Computed values

HSE06 hybrid DFT run on wurtzite AlN alloyed with Sc at 50% of the cation sites, single-domain, fully relaxed Al24Sc24N48 supercell, one special quasi-random structure finished: C11 = 289 GPa, C12 = 163 GPa, C13 = 141 GPa, C33 = 121 GPa, C44 = 119 GPa
r2SCAN meta-GGA run on ordered Hf0.5Zr0.5O2 (Pc), Fe(i) diffusion, an ordered alloy, path: the lowest for long-range travel along one line, charge +3 (remark: a change of spin could lower the barrier; a rival form or path lies close; the supercell may bias an open shell's anisotropy; not checked against measurements) finished: migration energy Em at ΔV/V0 = -1.5% (hydrostatic) = 3.156 eV, migration energy Em at ΔV/V0 = +1.5% (hydrostatic) = 3.264 eV, activation energy for migration under -2% biaxial strain in the (001) plane = 3.084 eV, activation energy for migration under +2% biaxial strain in the (001) plane = 3.344 eV, migration energy at -1% strain under uniaxial stress along [100] = 3.169 eV, migration energy at +1% strain under uniaxial stress along [100] = 3.262 eV